Q: What does binary-encounter-Bethe (BEB) theory on Hartree-Fock orbitals with an ωB97M-V threshold give for gaseous MoOCl (name: chlorooxomolybdenum) (remark: not checked against measurements; Hartree-Fock's electronic state may differ from DFT's)?
A: The total electron-impact ionization cross section at 10 eV is 0.154 Å², the total electron-impact ionization cross section at 12 eV is 0.377 Å², the total electron-impact ionization cross section at 15 eV is 1.30 Å², the total electron-impact ionization cross section at 20 eV is 3.32 Å², the total electron-impact ionization cross section at 30 eV is 5.99 Å² and the total electron-impact ionization cross section at 50 eV is 8.14 Å².

Q: What does binary-encounter-Bethe (BEB) theory on Hartree-Fock orbitals with an ωB97M-V threshold give for gaseous MoF3 (name: molybdenum trifluoride) (remark: not checked against measurements; Hartree-Fock's electronic state may differ from DFT's)?
A: The total electron-impact ionization cross section at 10 eV is 0.00258 Å², the total electron-impact ionization cross section at 12 eV is 0.106 Å², the total electron-impact ionization cross section at 15 eV is 0.372 Å², the total electron-impact ionization cross section at 20 eV is 1.13 Å², the total electron-impact ionization cross section at 30 eV is 3.19 Å² and the total electron-impact ionization cross section at 50 eV is 5.31 Å².

Q: What does binary-encounter-Bethe (BEB) theory on Hartree-Fock orbitals with an ωB97M-V threshold give for gaseous TeI4 (name: tellurium tetraiodide) (remark: not checked against measurements)?
A: The total electron-impact ionization cross section at 10 eV is 0.709 Å², the total electron-impact ionization cross section at 12 eV is 3.36 Å², the total electron-impact ionization cross section at 15 eV is 8.25 Å², the total electron-impact ionization cross section at 20 eV is 14.9 Å², the total electron-impact ionization cross section at 30 eV is 21.8 Å² and the total electron-impact ionization cross section at 50 eV is 25.5 Å².

Task: estimate the binary-encounter-Bethe (BEB) theory on Hartree-Fock orbitals with an ωB97M-V threshold result for gaseous 4-CF3C6H4NH2 (name: 4-(trifluoromethyl)aniline) (remark: not checked against measurements).
Answer: total electron-impact ionization cross section at 10 eV 0.356 Å², total electron-impact ionization cross section at 12 eV 1.04 Å², total electron-impact ionization cross section at 15 eV 2.16 Å², total electron-impact ionization cross section at 20 eV 4.84 Å², total electron-impact ionization cross section at 30 eV 10.2 Å² and total electron-impact ionization cross section at 50 eV 15.5 Å²

Q: What does binary-encounter-Bethe (BEB) theory on Hartree-Fock orbitals with an ωB97M-V threshold give for gaseous PhCHO (name: benzaldehyde) (remark: not checked against measurements)?
A: The total electron-impact ionization cross section at 10 eV is 0.116 Å², the total electron-impact ionization cross section at 12 eV is 0.764 Å², the total electron-impact ionization cross section at 15 eV is 1.97 Å², the total electron-impact ionization cross section at 20 eV is 4.74 Å², the total electron-impact ionization cross section at 30 eV is 9.42 Å² and the total electron-impact ionization cross section at 50 eV is 13.7 Å².

Task: estimate the binary-encounter-Bethe (BEB) theory on Hartree-Fock orbitals with an ωB97M-V threshold result for gaseous TiF2(NMe2)2 (name: bis(dimethylamido)difluorotitanium) (remark: not checked against measurements; Hartree-Fock's electronic state may differ from DFT's).
Answer: total electron-impact ionization cross section at 10 eV 0.250 Å², total electron-impact ionization cross section at 12 eV 0.770 Å², total electron-impact ionization cross section at 15 eV 1.77 Å², total electron-impact ionization cross section at 20 eV 5.18 Å², total electron-impact ionization cross section at 30 eV 11.4 Å² and total electron-impact ionization cross section at 50 eV 17.2 Å²

Task: estimate the binary-encounter-Bethe (BEB) theory on Hartree-Fock orbitals with an ωB97M-V threshold result for gaseous InH2(NHtBu) (name: (tert-butylamido)dihydridoindium) (remark: not checked against measurements).
Answer: total electron-impact ionization cross section at 10 eV 0.324 Å², total electron-impact ionization cross section at 12 eV 0.853 Å², total electron-impact ionization cross section at 15 eV 2.47 Å², total electron-impact ionization cross section at 20 eV 6.33 Å², total electron-impact ionization cross section at 30 eV 11.9 Å² and total electron-impact ionization cross section at 50 eV 16.7 Å²

Q: What does binary-encounter-Bethe (BEB) theory on Hartree-Fock orbitals with an ωB97M-V threshold give for gaseous InMe2(NSi2H6) (name: (disilylamido)dimethylindium) (remark: not checked against measurements)?
A: The total electron-impact ionization cross section at 10 eV is 0.171 Å², the total electron-impact ionization cross section at 12 eV is 0.809 Å², the total electron-impact ionization cross section at 15 eV is 2.81 Å², the total electron-impact ionization cross section at 20 eV is 7.57 Å², the total electron-impact ionization cross section at 30 eV is 14.0 Å² and the total electron-impact ionization cross section at 50 eV is 19.0 Å².

Task: estimate the binary-encounter-Bethe (BEB) theory on Hartree-Fock orbitals with an ωB97M-V threshold result for gaseous InMe2(NCO) (name: (isocyanato)dimethylindium) (remark: not checked against measurements).
Answer: total electron-impact ionization cross section at 10 eV 0.0359 Å², total electron-impact ionization cross section at 12 eV 0.421 Å², total electron-impact ionization cross section at 15 eV 1.43 Å², total electron-impact ionization cross section at 20 eV 4.16 Å², total electron-impact ionization cross section at 30 eV 8.38 Å² and total electron-impact ionization cross section at 50 eV 12.4 Å²

Task: estimate the binary-encounter-Bethe (BEB) theory on Hartree-Fock orbitals with an ωB97M-V threshold result for gaseous Si(allyl)H3 (name: (allyl)silane) (remark: not checked against measurements).
Answer: total electron-impact ionization cross section at 10 eV 0.104 Å², total electron-impact ionization cross section at 12 eV 0.450 Å², total electron-impact ionization cross section at 15 eV 1.56 Å², total electron-impact ionization cross section at 20 eV 4.17 Å², total electron-impact ionization cross section at 30 eV 8.06 Å² and total electron-impact ionization cross section at 50 eV 11.0 Å²

Q: What does binary-encounter-Bethe (BEB) theory on Hartree-Fock orbitals with an ωB97M-V threshold give for gaseous As(CF3) (name: (trifluoromethyl)arsenic) (remark: not checked against measurements)?
A: The total electron-impact ionization cross section at 10 eV is 0.0209 Å², the total electron-impact ionization cross section at 12 eV is 0.418 Å², the total electron-impact ionization cross section at 15 eV is 1.12 Å², the total electron-impact ionization cross section at 20 eV is 2.18 Å², the total electron-impact ionization cross section at 30 eV is 4.38 Å² and the total electron-impact ionization cross section at 50 eV is 6.57 Å².

Task: estimate the binary-encounter-Bethe (BEB) theory on Hartree-Fock orbitals with an ωB97M-V threshold result for gaseous MoOF (name: fluorooxomolybdenum) (remark: not checked against measurements; Hartree-Fock's electronic state may differ from DFT's).
Answer: total electron-impact ionization cross section at 10 eV 0.150 Å², total electron-impact ionization cross section at 12 eV 0.350 Å², total electron-impact ionization cross section at 15 eV 0.809 Å², total electron-impact ionization cross section at 20 eV 2.00 Å², total electron-impact ionization cross section at 30 eV 3.94 Å² and total electron-impact ionization cross section at 50 eV 5.67 Å²